Computed values

DFT-PBEsol predicts that Ag1 Nb1 [P4/mmm, #123] (-3% isotropic strain within the (001) plane) has a lattice constant a of 2.660 Å, a unit cell dimension c of 4.614 Å, a crystal density of 10.21 g/cm³, an average nearest-neighbour interatomic distance of 2.660 Å, a minimum first-shell distance around Ag of 2.660 Å and a longest Ag–X distance (X = first-shell neighbor) of 2.977 Å.